Simulation summary

Within PBEsol on rescaled r²SCAN geometries, a free-standing 1.1 nm thick (100) film of copper dialuminide in I4/mcm, no. 140 (ordered nitrogen adsorption at 3.5 atoms/nm² on the upper face of a slab of 11 atomic planes, each side ending in Al initially 1.09 Å from the Al plane beneath, conduction along [001] at 300 K) (remark: not checked against measurements; partly reconstructed from the ideal cut) is found to have a ballistic conductance normalised to width of 9.23 G₀/nm, a ballistic conductance normalised to cross-sectional area of 0.649 ×10¹⁵ S/m², a per-area ballistic conductance ratio (G/A)/(G/A)_bulk of 0.568, a (σ/τ)/(σ/τ)_bulk at equal constant τ of 0.299 and a ballistic conductance ratio G/G_clean (same crystallographic direction) of 0.641.
Within PBEsol on rescaled r²SCAN geometries, a free-standing 0.42 nm thick (110) film of osmium monosilicide in Pm-3m, no. 221 (2-layer slab at 300 K, current in the [001] direction) (remark: not checked against measurements) is found to have a Sharvin conductance per unit width with E_F shifted by -0.2 eV of 6.07 G₀/nm, a Sharvin conductance per unit width with E_F shifted by -0.1 eV of 5.48 G₀/nm, a Sharvin conductance per unit width with E_F shifted by +0.1 eV of 6.00 G₀/nm and a Sharvin conductance per unit width with E_F shifted by +0.2 eV of 6.24 G₀/nm.
Within RPBE on rescaled r²SCAN geometries, a free-standing 1.09 nm thick (111) film of triniobium aluminide in Pm-3n, no. 223 (15 atomic layers, Al-terminated on both sides, T = 300 K, transport along [10-1]) (remark: not checked against measurements) is found to have a Sharvin conductance per unit width with E_F shifted by -0.2 eV of 3.78 G₀/nm, a Sharvin conductance per unit width with E_F shifted by -0.1 eV of 3.48 G₀/nm, a Sharvin conductance per unit width with E_F shifted by +0.1 eV of 2.85 G₀/nm and a Sharvin conductance per unit width with E_F shifted by +0.2 eV of 2.62 G₀/nm.
A free-standing 1.24 nm thick (111) film of titanium disilicide in Fddd, no. 70 (a < b < c setting, 20 atomic layers, Si-terminated on both faces with the cut 0.28 Å above the next Si layer, ordered F adlayer of 4.4 atoms/nm² on the top face, 300 K, current along [10-1]) was studied in r²SCAN (remark: not checked against measurements), where its Sharvin conductance per unit width with E_F shifted by -0.2 eV equals 6.08 G₀/nm, its Sharvin conductance per unit width with E_F shifted by -0.1 eV equals 6.01 G₀/nm, its Sharvin conductance per unit width with E_F shifted by +0.1 eV equals 5.81 G₀/nm and its Sharvin conductance per unit width with E_F shifted by +0.2 eV equals 5.80 G₀/nm.
Within PBEsol + non-self-consistent spin-orbit coupling on rescaled r²SCAN geometries, a free-standing 1.27 nm thick (110) film of zirconium trialuminide in I4/mmm, no. 139 (D0₂₃ structure, 9 atomic layers, Al-terminated on both faces, 300 K, current along [1-1-1]) (remark: not checked against measurements) is found to have a Sharvin conductance per unit width with E_F shifted by -0.2 eV of 5.17 G₀/nm, a Sharvin conductance per unit width with E_F shifted by -0.1 eV of 5.10 G₀/nm, a Sharvin conductance per unit width with E_F shifted by +0.1 eV of 4.88 G₀/nm and a Sharvin conductance per unit width with E_F shifted by +0.2 eV of 5.14 G₀/nm.
A free-standing 1.3 nm thick (0001) film of tantalum(III) nitride in P-6m2, no. 187 (9 atomic layers, Ta-terminated on both sides, ordered H adlayer of 6.7 atoms/nm² on the top surface, T = 300 K, transport along [11-20]) was studied in RPBE on rescaled r²SCAN geometries (remark: not checked against measurements; a slightly lower magnetic state may exist), where its Sharvin conductance per unit width with E_F shifted by -0.2 eV equals 6.77 G₀/nm, its Sharvin conductance per unit width with E_F shifted by -0.1 eV equals 5.95 G₀/nm, its Sharvin conductance per unit width with E_F shifted by +0.1 eV equals 4.42 G₀/nm and its Sharvin conductance per unit width with E_F shifted by +0.2 eV equals 4.11 G₀/nm.
A free-standing 1.08 nm thick (0001) film of osmium in P63/mmc, no. 194 (5 atomic layers thick, top surface covered by an ordered chlorine overlayer at 7.7 atoms nm⁻², T = 300 K, current ∥ [1-100]) was studied in RPBE on rescaled r²SCAN geometries (remark: not checked against measurements; the adsorbed atoms are so close that they probably repel and overlap), where its ballistic conductance normalised to width equals 17.0 G₀/nm, its ballistic conductance normalised to cross-sectional area equals 1.21 ×10¹⁵ S/m², its per-area ballistic conductance ratio (G/A)/(G/A)_bulk equals 1.08, its (σ/τ)/(σ/τ)_bulk at equal constant τ equals 0.755 and its ballistic conductance ratio G/G_clean (same crystallographic direction) equals 0.784.
A free-standing 1.1 nm thick (100) film of cobalt monosilicide in P213, no. 198 (ordered adsorption of 5.2 N atoms per nm² on the upper surface of a film 20 atomic layers thick, both surfaces ending in Co/Si and cut 0.87 Å above the next Co/Si layer, current flow at 300 K along the in-plane <100> direction that conducts better) was studied in PBEsol on rescaled r²SCAN geometries (remark: not checked against measurements; functionals differ widely on its moments), where its ballistic conductance normalised to width equals 3.55 G₀/nm, its ballistic conductance normalised to cross-sectional area equals 0.251 ×10¹⁵ S/m², its per-area ballistic conductance ratio (G/A)/(G/A)_bulk equals 3.32, its (σ/τ)/(σ/τ)_bulk at equal constant τ equals 2.33, its percentage of ballistic conductance carried by majority-spin electrons equals 54 % and its ballistic conductance ratio G/G_clean (same crystallographic direction) equals 0.707.
A free-standing 1.1 nm thick (100) film of gold dialuminide in Fm-3m, no. 225 (7 atomic layers, Al-terminated on both sides, T = 300 K, transport along [001]) was studied in PBEsol on rescaled r²SCAN geometries (remark: not checked against measurements), where its ballistic conductance normalised to width equals 11.2 G₀/nm, its ballistic conductance normalised to cross-sectional area equals 0.791 ×10¹⁵ S/m², its per-area ballistic conductance ratio (G/A)/(G/A)_bulk equals 1.07 and its (σ/τ)/(σ/τ)_bulk at equal constant τ equals 0.878.
A free-standing 1.23 nm thick (001) film of palladium monosilicide in Pnma, no. 62 (slab of 16 atomic planes cleaved to leave Si 0.73 Å above the underlying Pd plane on each face, conduction along [010] at 300 K) was studied in PBEsol + non-self-consistent spin-orbit coupling on rescaled r²SCAN geometries (remark: not checked against measurements), where its Sharvin conductance per unit width with E_F shifted by -0.2 eV equals 8.05 G₀/nm, its Sharvin conductance per unit width with E_F shifted by -0.1 eV equals 8.26 G₀/nm, its Sharvin conductance per unit width with E_F shifted by +0.1 eV equals 8.96 G₀/nm and its Sharvin conductance per unit width with E_F shifted by +0.2 eV equals 7.84 G₀/nm.
Within PBEsol + non-self-consistent spin-orbit coupling on rescaled r²SCAN geometries, a free-standing 1.13 nm thick (112) film of niobium monoarsenide in I41md, no. 109 (asymmetric slab of 10 atomic layers, ordered F adlayer of 3.2 atoms/nm² on the Nb-terminated top surface, T = 300 K, transport along [11-1]) (remark: not checked against measurements; functionals differ widely on its moments) is found to have a Sharvin conductance per unit width with E_F shifted by -0.2 eV of 1.84 G₀/nm, a Sharvin conductance per unit width with E_F shifted by -0.1 eV of 2.53 G₀/nm, a Sharvin conductance per unit width with E_F shifted by +0.1 eV of 2.77 G₀/nm and a Sharvin conductance per unit width with E_F shifted by +0.2 eV of 2.65 G₀/nm.
Within PBEsol on rescaled r²SCAN geometries, a free-standing 1.43 nm thick (001) film of Ru2Al3 in I4/mmm, no. 139 (slab of 10 atomic planes cleaved to leave Al 1.26 Å above the underlying Ru plane on each face, conduction along [110] at 300 K) (remark: not checked against measurements) is found to have a Sharvin conductance per unit width with E_F shifted by -0.2 eV of 10.4 G₀/nm, a Sharvin conductance per unit width with E_F shifted by -0.1 eV of 9.56 G₀/nm, a Sharvin conductance per unit width with E_F shifted by +0.1 eV of 8.43 G₀/nm and a Sharvin conductance per unit width with E_F shifted by +0.2 eV of 7.87 G₀/nm.
Within PBEsol on rescaled r²SCAN geometries, a free-standing 1.09 nm thick (0001) film of tantalum disilicide in P6222, no. 180 (5-layer slab at 300 K, current in the [11-20] direction) (remark: not checked against measurements) is found to have a Sharvin conductance per unit width with E_F shifted by -0.2 eV of 8.00 G₀/nm, a Sharvin conductance per unit width with E_F shifted by -0.1 eV of 8.87 G₀/nm, a Sharvin conductance per unit width with E_F shifted by +0.1 eV of 9.56 G₀/nm and a Sharvin conductance per unit width with E_F shifted by +0.2 eV of 8.48 G₀/nm.
A free-standing 3.15 nm thick (100) film of platinum dialuminide in Fm-3m, no. 225 (21 atomic layers, Al-terminated on both sides, T = 300 K, transport along [011]) was studied in PBEsol on rescaled r²SCAN geometries (remark: not checked against measurements), where its Sharvin conductance per unit width with E_F shifted by -0.2 eV equals 32.7 G₀/nm, its Sharvin conductance per unit width with E_F shifted by -0.1 eV equals 32.4 G₀/nm, its Sharvin conductance per unit width with E_F shifted by +0.1 eV equals 30.8 G₀/nm and its Sharvin conductance per unit width with E_F shifted by +0.2 eV equals 31.8 G₀/nm.
Within PBEsol on rescaled r²SCAN geometries, a free-standing 2.99 nm thick (0001) film of elemental ruthenium in P63/mmc, no. 194 (14 atomic layers thick, top surface covered by an ordered hydrogen overlayer at 7.9 atoms nm⁻², T = 300 K, current ∥ [11-20]) (remark: not checked against measurements) is found to have a ballistic conductance normalised to width of 53.9 G₀/nm, a ballistic conductance normalised to cross-sectional area of 1.41 ×10¹⁵ S/m², a per-area ballistic conductance ratio (G/A)/(G/A)_bulk of 0.958, a (σ/τ)/(σ/τ)_bulk at equal constant τ of 0.793 and a ballistic conductance ratio G/G_clean (same crystallographic direction) of 0.931.
Within r²SCAN, a free-standing 3 nm thick (10-10) film of Pd2Al3 in P-3m1 (25 atomic layers, both faces Al-terminated, 300 K, current along [1-210]) (remark: not checked against measurements) is found to have a Sharvin conductance per unit width with E_F shifted by -0.2 eV of 19.3 G₀/nm, a Sharvin conductance per unit width with E_F shifted by -0.1 eV of 19.0 G₀/nm, a Sharvin conductance per unit width with E_F shifted by +0.1 eV of 18.1 G₀/nm and a Sharvin conductance per unit width with E_F shifted by +0.2 eV of 19.3 G₀/nm.
A free-standing 0.66 nm thick (112) film of niobium monophosphide in I41md, no. 109 (asymmetric slab of 6 atomic layers, ordered Cl adlayer of 3.4 atoms/nm² on the Nb-terminated top surface, T = 300 K, transport along [1-10]) was studied in PBEsol + non-self-consistent spin-orbit coupling on rescaled r²SCAN geometries (remark: not checked against measurements; functionals differ widely on its moments), where its ballistic conductance normalised to width equals 2.76 G₀/nm, its ballistic conductance normalised to cross-sectional area equals 0.329 ×10¹⁵ S/m², its per-area ballistic conductance ratio (G/A)/(G/A)_bulk equals 5.10, its (σ/τ)/(σ/τ)_bulk at equal constant τ equals 1.76 and its ballistic conductance ratio G/G_clean (same crystallographic direction) equals 0.604.
A free-standing 0.67 nm thick (010) film of nickel monosilicide in Pnma, no. 62 (4 atomic layers thick, top surface covered by an ordered chlorine overlayer at 3.5 atoms nm⁻², T = 300 K, current ∥ [100]) was studied in RPBE on rescaled r²SCAN geometries (remark: not checked against measurements), where its ballistic conductance normalised to width equals 4.45 G₀/nm, its ballistic conductance normalised to cross-sectional area equals 0.508 ×10¹⁵ S/m², its per-area ballistic conductance ratio (G/A)/(G/A)_bulk equals 0.797, its (σ/τ)/(σ/τ)_bulk at equal constant τ equals 0.473 and its ballistic conductance ratio G/G_clean (same crystallographic direction) equals 0.779.
Within RPBE on rescaled r²SCAN geometries, a free-standing 4.03 nm thick (110) film of OsAl in Pm-3m, no. 221 (19-layer slab at 300 K, current in the [1-10] direction) (remark: not checked against measurements) is found to have a Sharvin conductance per unit width with E_F shifted by -0.2 eV of 51.1 G₀/nm, a Sharvin conductance per unit width with E_F shifted by -0.1 eV of 48.8 G₀/nm, a Sharvin conductance per unit width with E_F shifted by +0.1 eV of 45.8 G₀/nm and a Sharvin conductance per unit width with E_F shifted by +0.2 eV of 43.5 G₀/nm.
Within PBEsol + non-self-consistent spin-orbit coupling on rescaled r²SCAN geometries, a free-standing 2.48 nm thick (010) film of zirconium disilicide in Cmcm, no. 63 (slab of 16 atomic planes cleaved to leave Si 2.14 Å above the underlying Zr plane on each face, conduction along [001] at 300 K) (remark: not checked against measurements) is found to have a Sharvin conductance per unit width with E_F shifted by -0.2 eV of 15.5 G₀/nm, a Sharvin conductance per unit width with E_F shifted by -0.1 eV of 15.2 G₀/nm, a Sharvin conductance per unit width with E_F shifted by +0.1 eV of 12.5 G₀/nm and a Sharvin conductance per unit width with E_F shifted by +0.2 eV of 11.9 G₀/nm.
Within r²SCAN, a free-standing 1.76 nm thick (110) film of Os2Al3 in I4/mmm (8 atomic layers, 300 K, current along [1-10]) (remark: not checked against measurements) is found to have a ballistic conductance normalised to width of 12.2 G₀/nm, a ballistic conductance normalised to cross-sectional area of 0.536 ×10¹⁵ S/m², a per-area ballistic conductance ratio (G/A)/(G/A)_bulk of 0.961 and a (σ/τ)/(σ/τ)_bulk at equal constant τ of 0.573.
A free-standing 1.76 nm thick (0001) film of niobium disilicide in P6222, no. 180 (8-layer slab at 300 K, current in the [11-20] direction) was studied in PBEsol + non-self-consistent spin-orbit coupling on rescaled r²SCAN geometries (remark: not checked against measurements), where its ballistic conductance normalised to width equals 9.49 G₀/nm, its ballistic conductance normalised to cross-sectional area equals 0.420 ×10¹⁵ S/m², its per-area ballistic conductance ratio (G/A)/(G/A)_bulk equals 1.17 and its (σ/τ)/(σ/τ)_bulk at equal constant τ equals 0.820.
Within PBEsol + non-self-consistent spin-orbit coupling on rescaled r²SCAN geometries, a free-standing 0.48 nm thick (10-10) film of rhenium in P63/mmc, no. 194 (4 atomic layers, both surfaces Re-terminated and cleaved 0.80 Å above the next layer, T = 300 K, transport along [1-210]) (remark: not checked against measurements) is found to have a ballistic conductance normalised to width of 7.29 G₀/nm, a ballistic conductance normalised to cross-sectional area of 1.19 ×10¹⁵ S/m², a per-area ballistic conductance ratio (G/A)/(G/A)_bulk of 1.22 and a (σ/τ)/(σ/τ)_bulk at equal constant τ of 1.09.
A free-standing 0.92 nm thick (100) film of trimolybdenum silicide in Pm-3n, no. 223 (7 atomic planes ending in Mo/Si at each surface, along whichever <100> direction in the film plane conducts better, 300 K) was studied in r²SCAN (remark: not checked against measurements), where its Sharvin conductance per unit width with E_F shifted by -0.2 eV equals 7.53 G₀/nm, its Sharvin conductance per unit width with E_F shifted by -0.1 eV equals 8.19 G₀/nm, its Sharvin conductance per unit width with E_F shifted by +0.1 eV equals 8.73 G₀/nm and its Sharvin conductance per unit width with E_F shifted by +0.2 eV equals 8.34 G₀/nm.